Formula & System & Method & Remark & Atoms-in-molecules (AIM) charge on the kicked Ge before the impulse [e] & avg. Bader charge (bonded Si neighbors, pre-kick) [e] \\
\hline
(2×1)-reconstructed Si$_{0.5}$Ge$_{0.5}$(100) surface with every dimer atom capped by a single Cl & recoil ejection of GeCl from the surface, surface-normal impulse toward the vacuum on all of GeCl, linked to the slab by 3 Ge–Si bonds, its Ge located 2.09 Å below the uppermost atom, 1.22 nm² cell at 0 K & r2SCAN & Bader's method divides the host's own bonds unreliably & 0.22 & 0.48 \\